Computed values

- Fr$_{2}$NaYbF$_{6}$ (No. 225): r²SCAN separation of the two highest valence bands in the VBM spin channel 0.00 eV, absolute energy difference between the majority- and minority-spin VBMs 0.93 eV
- Na3MnRh3O8 (R-3m): r2SCAN+U separation of the two highest valence bands in the VBM spin channel 0.00 eV
- La$_{6}$MnGe$_{2}$S$_{14}$ (No. 143): r²SCAN separation of the two highest valence bands in the VBM spin channel 0.00 eV
- Ba$_{3}$IrO$_{6}$ (No. 12): r²SCAN separation of the two highest valence bands in the VBM spin channel 0.00 eV
- TlFeBr$_{2}$F (No. 123): r2SCAN+U separation of the two highest valence bands in the VBM spin channel 0.84 eV
- MgMo$_{2}$O$_{4}$ (No. 227): r2SCAN+U separation of the two highest valence bands in the VBM spin channel 0.10 eV
- Sr$_{2}$ErNpN$_{4}$ (No. 10): r²SCAN separation of the two highest valence bands in the VBM spin channel 0.74 eV
- Na$_{2}$AgOsCl$_{8}$ (No. 10): r2SCAN+rVV10 separation of the two highest valence bands in the VBM spin channel 0.49 eV
- Tl$_{2}$VI$_{2}$Br$_{4}$ (No. 71): r2SCAN+U+rVV10 separation of the two highest valence bands in the VBM spin channel 0.14 eV
- SrPaUS$_{6}$ (No. 163): r2SCAN+rVV10 separation of the two highest valence bands in the VBM spin channel 0.00 eV, absolute energy difference between the majority- and minority-spin VBMs 0.55 eV
- CsTmCoS$_{3}$ (No. 63): r2SCAN+rVV10 separation of the two highest valence bands in the VBM spin channel 0.14 eV
- CoAl$_{2}$Cr$_{3}$S$_{8}$ (No. 160): r²SCAN separation of the two highest valence bands in the VBM spin channel 0.39 eV
- SrAgCrTe3 (P21/m): r2SCAN+rVV10 separation of the two highest valence bands in the VBM spin channel 0.13 eV
- nickel metasilicate (No. 15): r2SCAN+U separation of the two highest valence bands in the VBM spin channel 0.17 eV
- olivine-type lithium cobalt(II) phosphate: r2SCAN+U separation of the two highest valence bands in the VBM spin channel 0.00 eV
- LaPd2F8 (C2/m): r²SCAN separation of the two highest valence bands in the VBM spin channel 0.45 eV